Simulation summary

## Ag2Zn7Ga2 (space group C2/m, No. 12)
r2SCAN results
average partial charge on silver by Bader partitioning: -0.36 e
average partial charge on zinc by Bader partitioning: 0.12 e
average partial charge on gallium by Bader partitioning: -0.08 e